Calculations on Mg2CdO3 (P-3m1) (at 4 gigapascals) with evGW0@PBEsol yield a theoretical band gap Eg of 4.1 eV.

Calculations on Mg2ZnP2 (P3m1) with PET-MAD-S 1.6 (machine-learned potential) yield a cell volume per atom of 18 Å³/atom.

With MS2, we obtain for K2SnTaO6 (Fm-3m) a theoretical band gap Eg of 0.0 eV.

With mBEEF, we obtain for LaScInN3 (Imm2) a cell volume per atom of 15 Å³/atom.

With r2SCAN+rVV10, we obtain for TaIrCoAl (R3m) a hole effective mass mh* harmonically averaged over directions of 1.034 m_0 and a highest spin magnetic moment among all atomic sites of 1.653 μB.

With DFT (PBEsol), we obtain for NaAlTe2 (I4/mcm) (remark: doubtful) a static k value of 16.

With r2SCAN+D3(BJ), we obtain for Mg2GaPN4 (Pmn21) (+0.8% (001) biaxial strain) an elastic strain energy of 1.592 meV atom⁻¹ and a direction-averaged in-plane stress σip (positive for tension) of 2.896 GPa.

With DFT (PBEsol), we obtain for WMnNiAl (F-43m) (+3% shear, axes [001] and [110]) a frequency of the lowest Γ-point optical mode (negative values denote imaginary frequencies) of 175.5 1/cm.

Calculations on MgIrRhAl (F-43m) with DFT (PBEsol) yield a frequency of the lowest Γ-point optical mode (negative values denote imaginary frequencies) of 175.1 1/cm, an electron-phonon coupling strength λ of 0.106 and a 300 K electron mean free path of 44.72 nm.

Calculations on Ti3NiRh2 (P4/mmm) with HSE06 hybrid DFT (remark: without LO-TO splitting) yield an ω_max(Γ) of 268 1/cm.

With r2SCAN meta-GGA, we obtain for Pt4AgTi5 (Pmmm) a DOS near EF (about ±0.4 eV) of 0.991 states/eV per atom and a max. Γ phonon freq. (computed cell) of 279.8 1/cm.

Calculations on SrRhGe3 (I4mm) with AM05 yield an E_form of -0.6 eV/atom.

Calculations on CuNb2S5O (P1) (+1.5% uniaxial strain along [010]) with HSE06 hybrid DFT yield a DOS near EF (about ±0.2 eV) of 0.197 states/eV per atom, an elastic strain energy of 0.737 meV atom⁻¹ and a uniaxial stress σ (positive in tension) of 0.763 GPa.

Calculations on Na3In3SeS5 (P31m) with HSE06 hybrid DFT (remark: doubtful: it includes the strain energy of another functional's geometry) yield a ΔH_mix relative to NaInSe2 (P-3m1) and NaInS2 (P-3m1) of 4.434 meV atom⁻¹.

With r2SCAN meta-GGA, we obtain for Ti3Mo3IrAl (R3) an E_form of -0.4 eV/atom.

With HSEsol, we obtain for Ca3SnSe4 (P4/mmm) (-1.6% (001) biaxial strain) a theoretical band gap Eg of 0.4 eV.

Calculations on CdO (P63/m) with PET-OMAD-S (machine-learned potential) yield an average lattice thermal conductivity at 300 K of 3.110 W m⁻¹ K⁻¹, a phonon thermal conductivity κph in the plane normal to c at 300 K of 2.221 W m⁻¹ K⁻¹, a c-axis phonon thermal conductivity κph at T = 300 K of 4.888 W m⁻¹ K⁻¹ and a directionally averaged lattice thermal conductivity at 300 K without isotope scattering of 3.148 W m⁻¹ K⁻¹.

Calculations on GaAl2B2N5 (R3m) (-1.5% (0001) biaxial strain) with PET-OMat-S (machine-learned potential) yield a cell volume per atom of 9 Å³/atom.

With evGW@r2SCAN, we obtain for Ba2GeO4 (I4/mmm) a theoretical band gap Eg of 4.9 eV.

Calculations on Ca2MnO3 (P-3m1) with PET-OMat-S (machine-learned potential) yield an incompressibility of 113 GPa.

Calculations on TeSeO4 (Ima2) with HSE06 hybrid DFT yield an E_form of -0.8 eV/atom.

Calculations on BaCd2S3 (Immm) (cell parameters taken from BaSr2S3) with N12 yield a theoretical band gap Eg of 0.6 eV.

With SCAN, we obtain for cobalt aluminide (P6/mmm) a DOS near EF (about ±0.2 eV) of 0.755 states/eV per atom, a spin polarization around the Fermi energy of -50.97 % and a highest spin magnetic moment among all atomic sites of 1.305 μB.

Calculations on Ag2SnBr6 (R-3) (at 4 gigapascals) with r2SCAN+D3(BJ) yield a frequency of the lowest Γ-point optical mode (negative values denote imaginary frequencies) of 28.74 1/cm.

With AM05, we obtain for Ca2AgPt3 (R-3m) a cell volume per atom of 19 Å³/atom.

With DFT (PBEsol), we obtain for RhCo3Pt2 (P2/m) an E_form of 0.0 eV/atom.

Calculations on CaBeZnTe3 (P3m1) with HSE06 hybrid DFT yield a cell volume per atom of 31 Å³/atom.

Calculations on SrMg4S5 (C2/m) with r2SCAN meta-GGA yield an average electronic part of the relative permittivity of 4.885 and a static refractive index n(0) averaged over directions of 2.210.

With r2SCAN+D3(BJ)-ATM, we obtain for diamond (carbon) an average electronic part of the relative permittivity of 5.783, a static refractive index n(0) averaged over directions of 2.405 and a double refraction (ne − no) of 0.000. Experiment gives it an electronic permittivity of 5.7 (diamond, from n squared) and a refractive index of 2.4 (diamond, 293 K). Experiment gives C (graphite, P63/mmc) a size of the birefringence of 0.5 (single crystal).

With PET-MAD-S 1.6 (machine-learned potential), we obtain for Li2BaBiP (I4mm) an E_form of -0.9 eV/atom.

With DFT-LDA, we obtain for chromium diarsenide (P-6m2) (remark: without LO-TO splitting) an ω_max(Γ) of 357 1/cm.

Calculations on SnGe (P3m1) (at 1.5 gigapascals) with PET-OMat-S (machine-learned potential) yield a cell volume per atom of 29 Å³/atom.